Simulation summary

CaCl8Li2Zr [P-1, triclinic] | r2SCAN+rVV10 | field gradient Vzz (Li) 0.08 ×10²¹ V/m² | field gradient's asymmetry (Li) 0.28 | quadrupole coupling size (Li) 0.077 MHz | highest NQR line (Li) 0.039 MHz | field gradient Vzz (Ca) -2.90 ×10²¹ V/m² | field gradient's asymmetry (Ca) 0.84